First-principles data

When Pd4AuIn in C2/m (-0.8% biaxial strain in the (001) plane) is calculated with DFT (r2SCAN), the longest center-to-vertex distance in the In coordination polyhedron is 2.909 Å and the εzz (z normal to the (001) plane) is 1.132 %.

When AlAsGa2In2P4 in Cm (-2.4% uniaxial strain along [100]) is calculated with hybrid DFT (HSE06), the longest center-to-vertex distance in the In coordination polyhedron is 2.600 Å and the mean transverse strain ε_trans is 0.565 %.

When AsGaIn2P2 in Immm (at 10 GPa) is calculated with DFT (r2SCAN), the longest center-to-vertex distance in the In coordination polyhedron is 2.728 Å and the dilatation ΔV/V is -9.176 %.

We ran DFT (r2SCAN) on Al10As2GaInN10 in P1 (+1% uniaxial strain along [100]) and found that its longest center-to-vertex distance in the In coordination polyhedron is 2.230 Å and its mean transverse strain ε_trans is -0.266 %.

We ran DFT (r2SCAN) on brownmillerite-type In2O5Sr2 (+1.6% biaxial strain in the (100) plane) and found that its longest center-to-vertex distance in the In coordination polyhedron is 2.247 Å and its εzz (z normal to the (100) plane) is -1.607 %.

We ran DFT-PBEsol on Fe3In4 in C2/m (at 8 GPa) and found that its longest center-to-vertex distance in the In coordination polyhedron is 2.804 Å and its dilatation ΔV/V is -8.662 %.

We ran hybrid DFT (HSE06) on InGa4P3Sb2 in Imm2 and found that its longest center-to-vertex distance in the In coordination polyhedron is 2.745 Å.

We ran hybrid DFT (HSE06) on InAlTe2 in Cm (+1.5% uniaxial strain along [100]) and found that its longest center-to-vertex distance in the In coordination polyhedron is 4.248 Å and its mean transverse strain ε_trans is -0.488 %.

We ran DFT-PBEsol on AsIn3Sb2 in Cm (+1.6% uniaxial strain along [010]) and found that its longest center-to-vertex distance in the In coordination polyhedron is 3.728 Å.

We ran DFT (r2SCAN) on Au3In2Ni4 in C2/m (-2% biaxial strain in the (001) plane) and found that its longest center-to-vertex distance in the In coordination polyhedron is 2.978 Å and its εzz (z normal to the (001) plane) is 2.478 %.